Computed values

Calculations on Cr2Ni3Pt3 [Fmmm] with hybrid DFT (HSE06) (remark: doubtful: the cell isn't fully relaxed) yield an energy of mixing from CrPt3 and CrNi3 in the Pm-3m structure of -176.7 meV/atom, a Poisson's ratio (Hill average) of 0.320, a longitudinal speed of sound in a polycrystal of 4.354 km/s, a transverse speed of sound in a polycrystal of 2.240 km/s and an elastic Debye temperature of 310.6 K.